Calculated properties

Crystal & System & Functional & Remark & Initial-state ΔBE(In 1s) vs. the In mean in the defect-free film [eV] & Initial-state indium 1s core-electron binding energy minus that of the same atom without the defect [eV] \\
\hline
In-Ga-Zn oxide (amorphous, 2:2:1 metal atomic ratio) & In atom (bonded to 6 O; 2.75 Å from the defect) at interstitial H (charge +1; as a hydroxyl; nearest metals In at 2.5 Å, In at 2.7 Å, In at 2.7 Å, In at 2.7 Å and Zn at 2.7 Å) & r2SCAN meta-GGA & not checked against measurements; a learned potential made the glass; includes a lasting rearrangement of the glass; without the cell's charged background, about 0.2 eV higher per unit of positive charge; with the core hole its sign may differ & -0.05 & 0.12 \\
amorphous InGaZnO4 & In atom (bonded to 5 O; 3.45 Å from the defect) at an O vacancy (charge 0; the missing O was bonded to 2 Ga and 1 Zn; nearest metals Ga at 1.4 Å, Ga at 1.5 Å, Zn at 2.8 Å, In at 2.9 Å and In at 3.4 Å) & r2SCAN meta-GGA & not checked against measurements; a learned potential made the glass; includes a lasting rearrangement of the glass; with the core hole its sign may differ & 0.05 & -0.36 \\
amorphous indium-gallium oxide (2:1 In:Ga) & In atom (bonded to 5 O; to 6 O without the defect; 3.40 Å from the defect) at an O vacancy holding one H (charge -1; as H on metal; the missing O was bonded to 2 In and 1 Ga; nearest metals In at 1.4 Å, In at 1.9 Å, Ga at 2.2 Å, In at 3.4 Å and In at 3.4 Å) & r2SCAN meta-GGA & not checked against measurements; a learned potential made the glass; metals trap two of the electrons, and in HSE06 such forms are almost never as stable as charge +1; without the cell's charged background, about 0.2 eV higher per unit of positive charge; with the core hole its sign may differ & -0.08 & -0.10 \\
In-Ga-Zn oxide (amorphous, 2:1:2 metal atomic ratio) & In atom (bonded to 5 O; 3.99 Å from the defect) at an O vacancy (charge +2; the missing O was bonded to 3 In; nearest metals In at 2.2 Å, In at 2.9 Å, In at 3.0 Å, Zn at 3.1 Å and Ga at 3.6 Å) & r2SCAN meta-GGA & not checked against measurements; a learned potential made the glass; without the cell's charged background, about 0.2 eV higher per unit of positive charge; with the core hole its sign may differ & 0.35 & 0.13 \\
In-Ga-Zn oxide (amorphous, 4:1:1 metal atomic ratio) & In atom (bonded to 6 O; 2.84 Å from the defect) at interstitial H (charge -1; as a hydroxyl; nearest metals Zn at 2.5 Å, In at 2.8 Å, In at 2.8 Å, Ga at 3.0 Å and Ga at 3.1 Å) & r2SCAN meta-GGA & not checked against measurements; a learned potential made the glass; it may ionize in a larger cell; metals trap two of the electrons, and in HSE06 such forms are almost never as stable as charge +1; without the cell's charged background, about 0.2 eV higher per unit of positive charge; with the core hole its sign may differ & 0.00 & 0.15 \\
amorphous In-Ga-Zn oxide (In:Ga:Zn = 2:1:1) & In atom (bonded to 4 O and 1 H; to 5 O without the defect; 2.41 Å from the defect) at an O vacancy holding one H (charge +1; as H on metal; the missing O was bonded to 3 In and 1 Zn; nearest metals Zn at 1.9 Å, In at 2.1 Å, In at 2.5 Å, In at 2.6 Å and Zn at 3.5 Å) & r2SCAN meta-GGA & not checked against measurements; a learned potential made the glass; without the cell's charged background, about 0.2 eV higher per unit of positive charge; with the core hole its sign may differ & 0.55 & 0.45 \\
amorphous indium-zinc oxide (1:1 In:Zn) & In atom (bonded to 6 O; 3.96 Å from the defect) at interstitial H (charge -1; as H on metal; nearest metals Zn at 1.7 Å, In at 1.9 Å, Zn at 2.5 Å, Zn at 3.2 Å and In at 3.3 Å) & r2SCAN meta-GGA & not checked against measurements; a learned potential made the glass; usually not the lowest form at this charge; without the cell's charged background, about 0.2 eV higher per unit of positive charge; with the core hole its sign may differ & -0.52 & -0.33 \\
amorphous indium-gallium oxide (3:1 In:Ga) & In atom (bonded to 5 O; 2.31 Å from the defect) at an O vacancy (charge 0; the missing O was bonded to 4 In; nearest metals In at 1.8 Å, In at 2.2 Å, In at 2.3 Å, In at 2.4 Å and Ga at 3.6 Å) & r2SCAN meta-GGA & not checked against measurements; a learned potential made the glass; with the core hole its sign may differ & 0.26 & -0.14 \\
amorphous In-Ga-Zn oxide (In:Ga:Zn = 1:1:2) & In atom (bonded to 5 O; to 6 O without the defect; 2.12 Å from the defect) at an O vacancy (charge 0; the missing O was bonded to 1 In, 1 Ga and 2 Zn; nearest metals Zn at 1.6 Å, Zn at 1.7 Å, In at 2.1 Å, Ga at 2.9 Å and Ga at 3.7 Å) & r2SCAN meta-GGA & not checked against measurements; a learned potential made the glass; includes a lasting rearrangement of the glass; with the core hole its sign may differ & 0.18 & 0.41 \\
In-Ga-Zn oxide (amorphous, 4:2:3 metal atomic ratio) & In atom (bonded to 5 O; to 6 O without the defect; 3.88 Å from the defect) at an O vacancy holding one H (charge +1; as H on metal; the missing O was bonded to 1 In, 1 Ga and 1 Zn; nearest metals Ga at 2.0 Å, Zn at 2.0 Å, In at 2.2 Å, In at 3.2 Å and In at 3.3 Å) & r2SCAN meta-GGA & not checked against measurements; a learned potential made the glass; includes a lasting rearrangement of the glass; without the cell's charged background, about 0.2 eV higher per unit of positive charge; with the core hole its sign may differ & -0.19 & -0.20 \\
amorphous indium-zinc oxide (1:3 In:Zn) & In atom (bonded to 5 O; to 6 O without the defect; 2.66 Å from the defect) at an O vacancy holding two H (charge +2; as one H on metal and a hydroxyl; the missing O was bonded to 3 In and 1 Zn; nearest metals Zn at 2.1 Å, In at 2.1 Å, In at 2.2 Å, In at 2.7 Å and Zn at 2.8 Å) & r2SCAN meta-GGA & not checked against measurements; a learned potential made the glass; without the cell's charged background, about 0.2 eV higher per unit of positive charge; with the core hole its sign may differ & 0.10 & 0.04 \\
In-Ga-Zn oxide (amorphous, 10:1:1 metal atomic ratio) & In atom (bonded to 5 O; 3.45 Å from the defect) at an O vacancy holding two H (charge 0; as two H on metals; the missing O was bonded to 3 In; nearest metals In at 1.7 Å, In at 2.3 Å, In at 2.3 Å, In at 3.1 Å and In at 3.6 Å) & r2SCAN meta-GGA & not checked against measurements; a learned potential made the glass; with the core hole its sign may differ & 0.26 & 0.18 \\
amorphous indium-zinc oxide (5:1 In:Zn) & In atom (bonded to 5 O; 2.50 Å from the defect) at interstitial H (charge +1; as a hydroxyl; nearest metals In at 2.5 Å, In at 2.6 Å, In at 2.7 Å, In at 2.9 Å and In at 3.0 Å) & r2SCAN meta-GGA & not checked against measurements; a learned potential made the glass; without the cell's charged background, about 0.2 eV higher per unit of positive charge; with the core hole its sign may differ & -0.06 & 0.18 \\
In-Ga-Zn oxide (amorphous, 2:3:1 metal atomic ratio) & In atom (bonded to 5 O and 1 H; to 6 O without the defect; 1.86 Å from the defect) at an O vacancy holding one H (charge -1; as H on metal; the missing O was bonded to 2 In and 1 Ga; nearest metals Ga at 1.8 Å, In at 2.2 Å, In at 2.2 Å, Ga at 3.4 Å and In at 3.5 Å) & r2SCAN meta-GGA & not checked against measurements; a learned potential made the glass; it may ionize in a larger cell; metals trap two of the electrons, and in HSE06 such forms are almost never as stable as charge +1; includes a lasting rearrangement of the glass; without the cell's charged background, about 0.2 eV higher per unit of positive charge; with the core hole its sign may differ & 0.03 & 0.15 \\
amorphous In-Ga oxide (In:Ga = 1:1) & In atom (bonded to 6 O; 3.46 Å from the defect) at an O vacancy holding one H (charge -1; as H on metal; the missing O was bonded to 3 In; nearest metals In at 1.6 Å, In at 2.1 Å, Ga at 3.1 Å, In at 3.5 Å and In at 3.6 Å) & r2SCAN meta-GGA & not checked against measurements; a learned potential made the glass; it may ionize in a larger cell; metals trap two of the electrons, and in HSE06 such forms are almost never as stable as charge +1; without the cell's charged background, about 0.2 eV higher per unit of positive charge; with the core hole its sign may differ & -0.57 & -0.21 \\
In2O3 in the amorphous phase & In atom (bonded to 5 O; 2.96 Å from the defect) at an O vacancy holding one H (charge +1; as H on metal; the missing O was bonded to 4 In; nearest metals In at 2.0 Å, In at 2.5 Å, In at 2.6 Å, In at 3.0 Å and In at 3.7 Å) & r2SCAN meta-GGA & not checked against measurements; a learned potential made the glass; without the cell's charged background, about 0.2 eV higher per unit of positive charge; with the core hole its sign may differ & 0.20 & 0.30 \\
In-Ga-Zn oxide (amorphous, 5:1:6 metal atomic ratio) & In atom (with a share of the trapped electrons; neighbours O at 2.03, 2.04, 2.21 and 2.26 Å; nearest metal Zn at 3.10 Å; 2.18 Å from the defect) at an O vacancy (charge 0; the missing O was bonded to 4 In; nearest metals In at 1.5 Å, In at 2.1 Å, In at 2.2 Å, In at 2.6 Å and Zn at 3.7 Å) & r2SCAN meta-GGA & not checked against measurements; a learned potential made the glass; with the core hole its sign may differ & 0.46 & 0.39 \\
In-Ga-Zn oxide (amorphous, 1:4:1 metal atomic ratio) & In atom (neighbours O at 2.01, 2.03, 2.12, 2.17 and 2.57 Å; nearest metal Ga at 3.05 Å; 2.51 Å from the defect) at an O vacancy (charge +2; the missing O was bonded to 2 In and 1 Ga; nearest metals Ga at 2.2 Å, In at 2.5 Å, In at 2.6 Å, Ga at 3.1 Å and In at 3.4 Å) & r2SCAN meta-GGA & not checked against measurements; a learned potential made the glass; without the cell's charged background, about 0.2 eV higher per unit of positive charge; with the core hole its sign may differ & 0.31 & 0.73 \\
amorphous In-Ga-Zn oxide (In:Ga:Zn = 1:2:1) & In atom (bonded to 6 O; 3.43 Å from the defect) at interstitial H (charge -1; as H on metal; nearest metals Zn at 1.7 Å, In at 2.0 Å, In at 2.6 Å, Zn at 3.0 Å and Ga at 3.1 Å) & r2SCAN meta-GGA & not checked against measurements; a learned potential made the glass; usually not the lowest form at this charge; without the cell's charged background, about 0.2 eV higher per unit of positive charge; with the core hole its sign may differ & -0.14 & -0.43 \\
In-Ga-Zn oxide (amorphous, 1:3:6 metal atomic ratio) & In atom (bonded to 5 O; 3.96 Å from the defect) at an O vacancy holding one H (charge -1; as H on metal; the missing O was bonded to 1 Ga and 2 Zn; nearest metals Ga at 1.5 Å, Zn at 1.7 Å, Zn at 1.8 Å, Zn at 2.7 Å and Ga at 3.3 Å) & r2SCAN meta-GGA & not checked against measurements; a learned potential made the glass; metals trap two of the electrons, and in HSE06 such forms are almost never as stable as charge +1; without the cell's charged background, about 0.2 eV higher per unit of positive charge; with the core hole its sign may differ & -0.06 & -0.01 \\
amorphous indium-gallium oxide (1:5 In:Ga) & In atom (bonded to 5 O and 1 H; to 6 O without the defect; 1.95 Å from the defect) at interstitial H (charge -1; as H on metal; nearest metals Ga at 1.7 Å, In at 2.0 Å, Ga at 3.1 Å, Ga at 3.2 Å and Ga at 3.2 Å) & r2SCAN meta-GGA & not checked against measurements; a learned potential made the glass; usually not the lowest form at this charge; includes a lasting rearrangement of the glass; without the cell's charged background, about 0.2 eV higher per unit of positive charge; with the core hole its sign may differ & 0.28 & 0.41 \\